First-principles data

formula; space group; case; functional; result
4H-SiC; -; Mo_i, 4H polytype, charge +1, spin 1/2, about C3v symmetry, nucleus: Si with 4 C at 1.88 to 1.89 Å, 3.67 Å from the atom with the most spin, mean of 3 alike; PBEsol on HSE06 geometries; net spin on the atom (in its Voronoi cell) 0.006 electrons
monoclinic HfO2; P21/c; La on Hf's site next to Zr on Hf's site, charge 0, spin 1/2, about C1 symmetry, nucleus: Hf with 7 O at 2.02 to 2.29 Å, 3.89 Å from the atom with the most spin; DFT-HSE06; "net spin on the atom (in its Voronoi cell) 0.005 electrons; net p spin on the atom (in its PAW sphere) 0.001 electrons; net d spin on the atom (in its PAW sphere) 0.002 electrons"